{"compound": "MnSiON", "space_group": "Pca2_1", "method": "DFT-r2SCAN", "electrons per atom (filled shells, N 2p)": 4.5, "band centre from the Fermi level (filled shells, N 2p) [eV]": -5.13}
{"compound": "Y6MnSn2", "space_group": "P-62m", "method": "DFT-r2SCAN", "mean Bader basin volume (Y) [Å³]": 20.8, "mean Bader basin volume (Mn) [Å³]": 42.4, "mean Bader basin volume (Sn) [Å³]": 45.3}